DFT results

The band of the rock of CH3 bonded to C (mixed with the C-C stretch of CH3 bonded to C; the 3rd highest in wavenumber of 4 such; 5 modes per cell) at the reacting site after the step Hf(NEtMe)4 → Hf(NEtMe)3* + NEtMe* on bare β-Si3N4(0001) (1.5 nm² cell) was studied in DFT-PBEsol (remark: not checked against measurements; the product may have lower forms; rough, from few k-points), where its infrared intensity (per cell, summed over both in-plane directions) equals 100 km/mol.